Computed values

Cu2Cr3SbS8 [R-3m] was studied in DFT (r2SCAN), where its shear modulus equals 48.4 GPa, its Young's modulus equals 124 GPa, its Poisson ratio equals 0.28, its density equals 4.36 g/cm³, its hydrostatic bulk modulus equals 92.6 GPa and its universal anisotropy index equals 0.16.

CaLaNi2 [R3m] was studied in r²SCAN+rVV10, where its shear modulus equals 14.6 GPa, its Young's modulus equals 38.9 GPa, its Poisson ratio equals 0.33, its density equals 4.83 g/cm³, its hydrostatic bulk modulus equals 36.0 GPa and its universal anisotropy index equals 1.9.